First-principles data

Ag$_2$In$_2$Se$_3$Te (C2); PBEsol+D3(BJ); calculated band-gap energy: 0.00 eV
BrCl$_3$I$_8$ (P1), -2.25% biaxial strain in (100), no Poisson relaxation; DD-r2SCANH; calculated band-gap energy: 2.56 eV
HfO$_6$Sc$_2$Sr (P-3m1); DD-r2SCANH; calculated band-gap energy: 5.87 eV
Ga$_2$N$_5$ScY$_2$ (R3m); mBEEF; calculated band-gap energy: 1.86 eV
Li2O (Fm-3m), +6.75% shear strain between [001] and [110]; DSH; calculated band-gap energy: 8.91 eV [lab value: unstrained Li2O (Fm-3m): band gap 8.0 eV (single crystal)]
Al$_4$NbTi$_3$ (C2/m); HISS; calculated band-gap energy: 0.00 eV
Cl$_6$CuPdRb$_2$ (Fm-3m); r2SCAN; calculated band-gap energy: 0.00 eV
CHfInTa (P-6m2); HSE03; calculated band-gap energy: 0.00 eV
MgNiO2 (Pmmm), -1.5% uniaxial strain along [001]; HSE06; calculated band-gap energy: 4.70 eV
Ca$_3$N$_6$W$_2$ (I4/mmm), -3.6% biaxial strain in (001), no Poisson relaxation; HSE06; calculated band-gap energy: 0.00 eV
Ca$_4$FeN$_2$NiPt$_2$ (I4/mmm), -0.8% equibiaxial strain in (001); EV93; calculated band-gap energy: 0.00 eV
LaZrAg2Sb2 (P-3m1); r2SCAN+SOC; calculated band-gap energy: 0.00 eV